| crystal | symmetry | system | functional | remark | result |
|---|---|---|---|---|---|
| FrRbK2Br4 | P2/m | - | WC | - | calculated energy gap 4.04 eV |
| Sc2Rh5ZnB2 | P4/mbm | - | r²SCAN+SOC | - | mean density of states in a window of roughly ±0.4 eV centred on E_F 0.353 states/eV per atom |
| LiRuO3 | R-3c | (11-20) face, 5.1 Å film | PBEsol+DMFT | - | largest local d moment surviving at long times in the paramagnet 0.721 Bohr magnetons; largest instantaneous d-shell magnetic moment 1.811 Bohr magnetons; m*/m_band 1.702 |
| PtNi5 | P-3m1 | (10-10) face, 4.4 Å film | r²SCAN | - | γ_surf 2.19 J/m² |
| NbW2S5Te | Cm | - | GFN1-xTB (tight binding) | - | mean density of states in a window of roughly ±0.4 eV centred on E_F 0.580 states/eV per atom |
| K2LiGaF6 | Fm-3m | Tl_K center, 1 in 6 | GGA-PBEsol | - | calculated max. energy gap near E_F 4.694 eV; calculated HOMO-LUMO energy gap ΔE_HL 4.694 eV |
| WO3 | R-3c | - | r²SCAN | doubtful | reciprocal of the direction-averaged inverse hole effective mass 3.719 mₑ |
| Mn2ZnC | P63/mmc | neutral V_Mn center, 32-atom cell, from the pure elements | GGA-PBEsol | - | ΔE_f 2.03 eV |
| A15 Nb3Te | - | B_Te center, 1 in 8 | mBEEF | doubtful: it includes the strain energy of another functional's geometry | substitutional energy 1.91 eV |
| KZnP | P63/mmc | (11-20) surface, 8.1 Å film | GAM | - | electron affinity (EA) 2.36 eV |
| BaFeO6I | P312 | (11-20) face, 7.9 Å film | HSE | not the ground state | highest spin moment of any atom 3.020 Bohr magnetons |
| Sr2Mg2Zn3CuSi4 | Cm | - | PET-OMat-S (machine-learned potential) | - | incompressibility 55 GPa |
| Ba2Zn4AlSn3 | P-4m2 | - | MS-PBEl | doubtful | mean density of states in a window of roughly ±0.4 eV centred on E_F 0.272 states/eV per atom |
| Mg5Sc4 | I4/mmm | - | OFR2 | doubtful: it includes the strain energy of another functional's geometry | formation energy per atom -0.03 eV/atom |
| CaNi4Sb2 | P42/mnm | neutral Ni vacancy, 28-atom cell, from the pure elements | BLYP | doubtful: it includes the strain energy of another functional's geometry | ΔE_f 0.24 eV |
| La8PtAu2 | C2/m | - | BLYP | - | mean density of states in a window of roughly ±0.4 eV centred on E_F 1.115 states/eV per atom |